Simulation summary

compound; space group; case; theory; remark; net spin moment of the cell [μB]; largest spin moment on one atom [μB]
sulphotsumoite (Bi3Te2S); -; Cl_Te (6-fold site), 1/12 substitution; rVV10; doubtful; 0.113; 0.007
zinc molybdenum oxide; P2/c, monoclinic; Rh_Zn, 1/4 substitution; r2SCAN+D3(BJ); -; 1; 0.313